Ti on C's site in 4H-SiC [P63mc] (on the 2b site with 4 Si neighbours at a mean 1.88 Å) was studied in DD-RSH-CAM (remark: this method missed its lab check on levels), where its zero phonon line (hole capture at charge +1) equals 1.67 eV, its relaxation energy (hole capture at charge +1) equals 0.32 eV, its mean phonon energy (hole capture at charge +1) equals 82 meV, its lower bound on the Huang Rhys factor (hole capture at charge +1) equals 3.9, its classical barrier to nonradiative capture (hole capture at charge +1) equals 1.44 eV and its emission peak if radiative (hole capture at charge +1) equals 1.35 eV.